Simulation summary

r2SCAN predicts that Zr2AgC (space group R-3m) has a width of hyperbolic range of 0.00 eV and a mean interband ε2 from 800 to 2500 nm of 34.
r2SCAN gives BaAu5Sn2 (space group Immm) a width of hyperbolic range of 0.00 eV and a mean interband ε2 from 800 to 2500 nm of 32.
r2SCAN gives Mg2Ag7Sn2Bi (space group Cmmm) a width of hyperbolic range of 0.00 eV and a mean interband ε2 from 800 to 2500 nm of 40.
r2SCAN gives MgGaN (space group P4/nmm) a width of hyperbolic range of 2.27 eV and a mean interband ε2 from 800 to 2500 nm of 3.2.